Calculated properties

With SevenNet-0+D3(BJ) (machine-learned potential), we obtain for gamma-gallium selenide (+2% (0001) biaxial strain, out-of-plane dimension fixed) a strain energy E<sub>s</sub> of 6.345 meV per atom and an average in-plane stress (tensile positive) of 1.957 GPa.
Calculations on the titanium niobium carbide TiNbC<sub>2</sub> in R-3m, No. 166 (strained +3.6% in shear between [1-100] and [11-20]) with PET-OMAD-S (machine-learned potential) yield a strain energy E<sub>s</sub> of 6.463 meV per atom and a stress in shear of 5.649 GPa.
Calculations on intermetallic Mn<sub>3</sub>Ir in P6<sub>3</sub>/mmc, No. 194 (biaxial ε<sub>∥</sub> = +1.6%, (10-10) plane) with PET-OMAD-S (machine-learned potential) yield a strain energy E<sub>s</sub> of 9.486 meV per atom and an average in-plane stress (tensile positive) of 8.231 GPa.
Calculations on ordered W<sub>0.5</sub>Mo<sub>0.5</sub>Al<sub>5</sub> in P312, No. 149 (+1% [1-100] uniaxial strain) with EAM (force field) yield a strain energy E<sub>s</sub> of 0.331 meV per atom and a longitudinal stress in uniaxial tension (+) or compression (−) of 0.601 GPa.
Calculations on intermetallic AuCuSn<sub>2</sub> in Imm2, No. 44 (biaxial ε<sub>∥</sub> = -1%, (010) plane) with SevenNet-0 (machine-learned potential) yield a strain energy E<sub>s</sub> of 1.175 meV per atom and an average in-plane stress (tensile positive) of -0.867 GPa.
With PET-OMAD-S (machine-learned potential), we obtain for W<sub>3</sub>GeSi<sub>5</sub> in Cm, No. 8 (uniaxial ε_[010] = +3%, ε<sub>⊥</sub> = 0) a strain energy E<sub>s</sub> of 15.45 meV per atom and a longitudinal stress in uniaxial tension (+) or compression (−) of 11.67 GPa.
Calculations on GeSi5N8 in Pm (-1.2% biaxial strain in the (010) plane) with PBEsol (remark: doubtful) yield a strain energy E<sub>s</sub> of 5.624 meV per atom.
Calculations on half-Heusler TiPtSn in F-43m, No. 216 (biaxial ε<sub>∥</sub> = +1.5%, (001) plane) with r²SCAN yield a strain energy E<sub>s</sub> of 5.232 meV per atom and an average in-plane stress (tensile positive) of 3.067 GPa.